monoclinic HfO2, barium-tungsten pair (Ba(Hf)–W(Hf)), charge -1, spin 1/2, about C1 symmetry, nucleus: W with 6 O at 1.76 to 2.11 Å, part of the defect and with the most spin / HSE (remark: transition-metal guests' couplings missed their lab check; the orbital term is left out, and may be large; the isotropic part lacks core polarization; in a test radical the isotropic part was over 25% off the all-electron value) / b(¹⁸³W) (hyperfine tensor with A∥ = a + 2b) -37.7 MHz